First-principles data

HSE06 predicts that Ge dangling bond back-bonded to two Ge and one O near the GeO2/Ge(001) interface (0.9 Å into the Ge from interface 1, total charge +1, reaction: Ge-H + H in a bond of the channel → bare Ge + H2) (remark: one path at one site in one model; more than one step, with one saddle converged; not checked against measurements) has a ΔE_TS relative to a lone neutral dangling bond, H2 gas and a hole at E_v of Ge of 1.47 eV. HSE06 gives a near-interface Ge dangling bond with three Ge back-bonds at SiO2/Ge(001) (0.7 Å into the Ge from interface 1, total charge +1, reaction: Ge-H + H on an anion → bare Ge + H2) (remark: one path at one site in one model; not checked against measurements) a ΔE_TS relative to a lone neutral dangling bond, H2 gas and a hole at E_v of Ge of 0.72 eV and an E_FS relative to isolated DB⁰ + H2(g) + h⁺ at the Ge VBM of 0.41 eV.